## trigonal RbNiInCl6 (P312, No. 149), Rb_i (q = 0) center, 27-atom cell
r2SCAN results
largest displacement of a host atom: 0.304 Å